Compound	Space group	Method	Mean electron mass [electron masses]
CsRbH2I4	I422	r²SCAN	0.70